DFT results

We ran r2SCAN+rVV10 on an unsupported (111) nanosheet comprising 5 cationic layers of c-HfO₂ (Fm-3m) (in-plane lattice relaxed, with areas as cut, bare, held to its symmetry) (remark: not checked against measurements; keeps its phase only while its symmetry is held) and found that its mean surface M–(μ_3-O) bond distance is 2.18 Å, its average Bader charge of 3-fold coordinated surface O is -1.34 e, its mean surface M–(μ_4-O) bond distance is 2.16 Å and its average Bader charge of 4-fold coordinated surface O is -1.35 e. We ran r2SCAN+rVV10 on lone silver atom on a free-standing one-layer h-BN membrane with a 21.8° pentagon/heptagon tilt grain boundary of the B-B bonded type (remark: this method missed its lab check) and found that its binding strength at the deepest site, measured from the isolated atom (positive if bound) is 0.71 eV, its transition-state energy relative to the isolated atom, for passage through the sheet is 4.74 eV, its formation energy at the most stable site, referenced to bulk Ag is 2.45 eV, its ΔETS for passing through the sheet (ref. bulk Ag) is 7.90 eV, its ΔE at the most stable site, relative to an adatom on the defect-free sheet is -0.42 eV and its saddle-point energy for permeation through the sheet, relative to an adatom on the pristine sheet is 5.03 eV. We ran HSEsol on a germanium–silicon divacancy in zinc blende Si₀.₅Ge₀.₅ (ordered alloy, lowest-energy configuration for each charge state) (remark: the spin is unsure; not checked against measurements) and found that its V_rel (q = -2, EF = VBM) is -30.1 Å³, its relaxation volume in charge state -2 with the Fermi level at the conduction band minimum is -24.7 Å³, its dE_f/dε_∥ ((001) biaxial strain, tension positive, charge state -2, EF = E_VBM) is 212 meV/%, its strain derivative of the defect formation energy for uniaxial stress along [110] (tensile strain positive), charge state -2, EF at the VBM, minimum over defect orientations is 76 meV/% and its formation energy change per unit tensile strain under [110] uniaxial stress, highest value over orientations, q = -2, EF at the valence band maximum is 127 meV/%. When orthorhombic Pca2_1 HfO₂ with Gd and Sc on 3.12% and 3.12% of the cation sites and compensating V_O on 1.56% of the O sites (zero pressure, single Hf₃₀GdScO₆₃ SQS realization, lowest switching path found with all atoms free to move independently, 32 f.u.) is calculated with PBEsol (remark: not checked against measurements), the polarization switching barrier is 48.0 meV per formula unit. We ran a collision-limit estimate on PBE0-D3(BJ) on the gas-phase reaction Co(mmp)3 → Co(mmp)2 + mmp (mmp: 1-methoxy-2-methyl-2-propoxo) (remark: not checked against measurements; a ground state's spin is unsure) and found that its common logarithm of an upper bound on the high-pressure-limit rate constant in s⁻¹ at 200 °C is 1.0, its common logarithm of an upper bound on the high-pressure-limit rate constant in s⁻¹ at 300 °C is 4.6 and its common logarithm of an upper bound on the high-pressure-limit rate constant in s⁻¹ at 400 °C is 7.0. When an isolated pair of neutral F and Au atoms (lowest electronic state found, relative to the separate atoms) is calculated with scalar-relativistic Hartree-Fock (remark: not checked against measurements), the interatomic potential energy U(r) at r = 0.6 Å is 586.5 eV, the interatomic potential energy U(r) at r = 0.7 Å is 335.7 eV, the interatomic potential energy U(r) at r = 0.8 Å is 200.7 eV, the interatomic potential energy U(r) at r = 0.9 Å is 122.8 eV, the interatomic potential energy U(r) at r = 1 Å is 75.23 eV and the interatomic potential energy U(r) at r = 1.1 Å is 45.36 eV. We ran binary-encounter-Bethe (BEB) theory on Hartree-Fock orbitals with an ωB97M-V threshold on gaseous Ru(acac)(cod) (name: (acetylacetonato)(1,5-cyclooctadiene)ruthenium) (remark: not checked against measurements; Hartree-Fock's electronic state may differ from DFT's) and found that its Maxwellian-averaged ionization rate coefficient at an electron temperature of 2 eV is 1.3e-15 m³/s, its Maxwellian-averaged ionization rate coefficient at an electron temperature of 3 eV is 8.6e-15 m³/s, its Maxwellian-averaged ionization rate coefficient at an electron temperature of 5 eV is 5.1e-14 m³/s and its Maxwellian-averaged ionization rate coefficient at an electron temperature of 10 eV is 2.6e-13 m³/s. When an added Cu atom in a-Zr₄₁Si₁₁N₄₈ (largest interstitial voids as initial sites, relaxed, arithmetic mean over sites) is calculated with r²SCAN (remark: not checked against measurements; a learned potential made the glass), the solution energy referenced to bulk Cu is 0.66 eV. We ran PBEsol on w-Al₀.₆₇Sc₀.₃₃N with Mg at 6.25% of the metal sites and charge-balancing vacancies at 2.08% of the N sites (stress-free, Al₂₉Sc₁₆Mg₃N₄₇ SQS supercell, one configuration) (remark: the same calculation in HSE06 missed its lab check) and found that its calculated energy band gap (counting any defect levels) is 1.50 eV. We ran r2SCAN with HSE06 band edges on silver at an interstitial site in 3C-silicon carbide (F4̄3m, #216) (using elemental reference phases for the atomic chemical potentials) (remark: a lower state may be missing; not checked against measurements) and found that its formation energy for EF in the middle of the band gap is 9.51 eV and its ground-state defect charge for EF − EV = Eg/2 is 1 e. When gaseous ScCp (name: (cyclopentadienyl)scandium) is calculated with binary-encounter-Bethe (BEB) theory on Hartree-Fock orbitals with an ωB97M-V threshold (remark: not checked against measurements; Hartree-Fock's electronic state may differ from DFT's), the electron-impact TICS at 50 eV is 15.3 Å², the electron-impact TICS at 70 eV is 15.5 Å², the electron-impact TICS at 100 eV is 14.8 Å², the electron-impact TICS at 200 eV is 11.4 Å², the electron-impact TICS at 500 eV is 6.64 Å² and the electron-impact TICS at 1000 eV is 4.01 Å². We ran LAK on r2SCAN geometries on an O atom (bonded to 2 In and 1 Ga; 2.75 Å from the defect) at interstitial H (charge +1; as a hydroxyl; nearest metals In at 2.3 Å, Ga at 2.4 Å, In at 2.5 Å, Ga at 2.6 Å and Ga at 2.9 Å) in am-InGaZnO₄ (remark: such values missed their lab check; a learned potential made the glass) and found that its ¹⁷O quadrupolar coupling constant C_Q is 4.99 MHz. When a substitutional aluminum impurity at the titanium site in dititanium nitride (P4₂/mnm, #136) (rich limits from the elemental reference phases or the onset of spontaneous vacancy formation, neglecting secondary compound phases) is calculated with RPBE on r2SCAN geometries (remark: not checked against measurements), the dissolution energy of Al from bulk Al (Ti-rich) is 1.83 eV and the dissolution energy of Al from bulk Al (N-rich) is 0.06 eV. We ran r2SCAN+rVV10 on monoclinic ZrO₂ of space group P21/c doped with Ta at a 3.12% cation-site fraction and N at a 1.56% anion-site fraction (stress-free, Zr₃₁TaO₆₃N SQS supercell, one configuration) (remark: not checked against measurements) and found that its BH is 175 GPa and its shear modulus (Voigt–Reuss–Hill average) is 93 GPa. We ran r2SCAN on r2SCAN+rVV10 geometries on intact adsorbed WF6 on a-Al₂O₃ (7.2 F/nm²) (at a coverage of 0.90/nm²) (remark: one small patch, and a learned potential made the glass; the surface is metastable, as it has a lower form; a bond of the surface opens) and found that its adsorbate-induced vacuum level shift relative to the adsorbate-free surface is -0.06 eV. When an O atom (bonded to 1 In, 1 Ga and 1 Zn; 2.77 Å from the defect) at an O vacancy (charge 0; the missing O was bonded to 2 Ga and 1 Zn; nearest metals Ga at 1.4 Å, Ga at 1.4 Å, Zn at 2.1 Å, In at 3.1 Å and Zn at 3.2 Å) in amorphous In-Ga-Zn oxide (In:Ga:Zn = 1:1:2) is calculated with LAK on r2SCAN geometries (remark: such values missed their lab check; a learned potential made the glass), the ¹⁷O quadrupolar coupling constant C_Q is 4.74 MHz. When polar orthorhombic (Pca21) Hf₀.₅Zr₀.₅O₂ with Ga on 6.25% of the cation sites and compensating vacancies on 1.56% of the O sites (epitaxially strained to the (111) plane of the polar phase at -1% biaxial strain, in its own lowest-energy orientation, single Hf₁₅Zr₁₅Ga₂O₆₃ SQS) is calculated with r2SCAN+rVV10, the effective coordination number (ECN) of O is 3.3 and the mean bond length at O sites is 2.115 Å. We ran optB88-vdW//rev-vdW-DF2 on *Al(CH₃)Br₂ → *Al(CH₃)Br + *Br over Mo(321) (remark: the same calculation in rev-vdW-DF2 missed its lab check; no saddle, as the path falls straight to the products; a reactant or product has no intact minimum; further bonds break past the saddle) and found that its apparent barrier along the proposed path, referenced to the gas-phase reactant is -3.24 eV. When Mo vacancy in Al8Mo3 (C2/m) (cell with β = 101°) is calculated with r²SCAN (remark: this method missed its lab check on diffusion in compounds; uses lower magnetic states in which it wasn't relaxed), the effective E_f of the defect in stoichiometric material at 300 °C is 1.87 eV. We ran r2SCAN+rVV10//rev-vdW-DF2 on the reaction Ni(tmeda)Cl2* → Ni(CH3N(CH3)CH2CHN(CH3)CH3)Cl2* + H* on Al/Ni-terminated NiAl(110) (tmeda: tetramethylethylenediamine) (remark: the same calculation in rev-vdW-DF2 missed its lab check; may be bound too weakly, as this method favours another spin) and found that its energy barrier for the surface reaction from the adsorbed initial state is 2.26 eV and its ETS − E(gas-phase reactant) is 0.82 eV. When an O atom (bonded to 2 In, 1 Ga and 1 Zn; 2.86 Å from the defect) at interstitial H (charge +1; as a hydroxyl; nearest metals Ga at 2.4 Å, In at 2.5 Å, Zn at 2.6 Å, In at 2.6 Å and Zn at 3.0 Å) in a-In–Ga–Zn–O with cation ratio In:Ga:Zn = 2:1:1 is calculated with LAK on r2SCAN geometries (remark: such values missed their lab check; a learned potential made the glass), the ¹⁷O quadrupolar coupling constant C_Q is 2.06 MHz. We ran harmonic transition-state theory on r2SCAN+rVV10//rev-vdW-DF2 on the formation of 2 O* from surface-bound O₂ on the (0001) facet of Ru with C₂H₅ already adsorbed at an areal density of 5.9 nm⁻² (A = 1.02 nm²) (remark: the same calculation in rev-vdW-DF2 missed its lab check on clean surfaces' barriers; an adsorbed state may be short-lived; no saddle was found on the path) and found that its log10(k1/s⁻¹), forward step, T = 200 °C is 13.0, its log10(k1/s⁻¹), forward step, T = 300 °C is 13.1 and its log10(k1/s⁻¹), forward step, T = 400 °C is 13.1. We ran transition-state theory on optB88-vdW//r2SCAN+rVV10 on the reaction C5H13O2Si* + H* → C3H8 + C2H6O2Si* at a full inhibitor layer of trimethoxy(propyl)silane (bound by Si(nPr)(OMe)3 + H* → SiC5H13O2* + CH4O; 2.0 per nm²) on OH-terminated amorphous TiO₂ (4.1 OH nm⁻²) (supercell area of 1.46 nm²) (remark: r2SCAN+rVV10 missed its lab check on layers' densities and losses; a higher saddle may lie on the way; one patch of a glass that a learned potential made; other bonds change too; the loss may only thin the layer) and found that its log₁₀ of the net reaction rate per surface site (s⁻¹) at 150 °C, side reactions ignored is -10.0, its log₁₀ of the net reaction rate per surface site (s⁻¹) at 250 °C, side reactions ignored is -5.6, its log₁₀ of the net reaction rate per surface site (s⁻¹) at 350 °C, side reactions ignored is -2.5 and its log₁₀ of the net reaction rate per surface site (s⁻¹) at 450 °C, side reactions ignored is -0.3. We ran HSE06 ΔSCF on r2SCAN geometries on a Zn atom (neighbours O at 1.91, 1.95 and 2.10 Å; H at 1.61 Å; nearest metal Ga at 2.99 Å; 1.61 Å from the defect) at interstitial H (charge -1; as H on metal; nearest metals Zn at 1.6 Å, In at 2.1 Å, Ga at 2.4 Å, Ga at 3.1 Å and Ga at 3.2 Å) in a-In–Ga–Zn–O with cation ratio In:Ga:Zn = 1:3:2 (remark: not checked against measurements; a learned potential made the glass; usually not the lowest form at this charge; includes a lasting rearrangement of the glass; without the cell's charged background, about 0.2 eV higher per unit of positive charge) and found that its Zn 2p core-level binding energy shift relative to the Zn average in the defect-free film is 0.13 eV.